Computed values

CaHoPd2 (Fm-3m), +3% biaxial strain in the (001) plane, other dimensions held by GGA-PBE (remark: not the ground state; doubtful: it includes the strain energy of another functional's geometry) → E(ε) − E(0) -11.65 meV per atom